Relaxed structures from a DFT study of MoOCl4 adsorbed on Mo(110) precovered with 7.1 CH3 per nm²

They can include metastable forms and reference structures, such as a clean host or a free molecule. Learned potentials proposed many of the starting structures, and made any amorphous part.

A slab (C8Cl4H24Mo65O), relaxed in rev-vdW-DF2 with the first 32 atoms held:
102
Lattice="10.9074 0 0 -3.6358 10.2836 0 0 0 27.5" pbc="T T F"
Mo 0 0 6
Mo 2.727 0 6
Mo 5.454 0 6
Mo 8.181 0 6
Mo -0.909 2.571 6
Mo 1.818 2.571 6
Mo 4.545 2.571 6
Mo 7.272 2.571 6
Mo -1.818 5.142 6
Mo 0.909 5.142 6
Mo 3.636 5.142 6
Mo 6.363 5.142 6
Mo -2.727 7.713 6
Mo 0 7.713 6
Mo 2.727 7.713 6
Mo 5.454 7.713 6
Mo 0.909 1.285 8.226
Mo 3.636 1.285 8.226
Mo 6.363 1.285 8.226
Mo 9.089 1.285 8.226
Mo 0 3.856 8.226
Mo 2.727 3.856 8.226
Mo 5.454 3.856 8.226
Mo 8.181 3.856 8.226
Mo -0.909 6.427 8.226
Mo 1.818 6.427 8.226
Mo 4.545 6.427 8.226
Mo 7.272 6.427 8.226
Mo -1.818 8.998 8.226
Mo 0.909 8.998 8.226
Mo 3.636 8.998 8.226
Mo 6.363 8.998 8.226
Mo 1.822 2.542 10.428
Mo 4.558 2.534 10.438
Mo 3.64 5.119 10.415
Mo 6.372 5.125 10.441
Mo -2.715 7.713 10.449
Mo 5.415 7.735 10.445
Mo 4.546 10.282 10.42
Mo 10.889 0.012 10.468
Mo 7.307 2.563 10.49
Mo 9.978 2.591 10.469
Mo 0.905 5.147 10.464
Mo 9.084 5.145 10.506
Mo -0.003 7.726 10.473
Mo 2.711 7.703 10.468
Mo -0.895 10.278 10.483
Mo 1.817 10.274 10.503
Mo 5.498 3.863 12.537
Mo 6.315 1.239 12.615
Mo 0.961 1.365 12.621
Mo 0.104 3.868 12.571
Mo 2.833 3.873 12.562
Mo 1.868 6.394 12.579
Mo 7.183 6.479 12.564
Mo 6.424 9.022 12.581
Mo 3.641 1.347 12.716
Mo 4.569 6.414 12.653
Mo -1.84 8.994 12.663
Mo 3.642 9.033 12.708
Mo 9.044 1.376 12.766
Mo -0.897 6.32 12.753
Mo 0.973 8.87 12.783
Mo 8.079 3.792 12.923
O 8.444 5.7 13.906
C 5.143 9.829 14.242
C 3.04 5.378 14.354
H 6.162 9.324 14.495
H 9.03 0.591 14.586
C 4.978 1.201 14.589
C 2.128 1.571 14.591
C 6.535 3.811 14.637
H 5.419 3.989 14.632
H 0.619 4.249 14.635
H 2.931 4.284 14.623
C 0.012 5.197 14.556
H 6.096 1.103 14.72
H 1.023 1.317 14.705
C 9.105 2.581 14.743
Mo 8.141 7.637 14.748
H 3.398 8.022 14.742
C 2.398 8.498 14.655
H 4.021 5.623 14.79
H 8.943 3.668 14.921
Cl -0.553 8.697 14.852
H 2.331 5.862 15.037
Cl 5.826 6.841 14.972
H 4.597 0.337 15.142
H 4.701 2.104 15.146
H -0.758 2.446 15.065
H 2.243 2.532 15.112
H 0.638 5.944 15.057
H 1.75 7.723 15.084
H 4.592 9.5 15.136
H 2.566 0.794 15.227
H 6.661 2.897 15.219
H 6.919 4.648 15.231
H -0.848 5.078 15.225
H 2.368 9.344 15.355
H 8.452 2.108 15.494
Cl -3.301 9.422 16.263
Cl -2.206 6.423 16.774
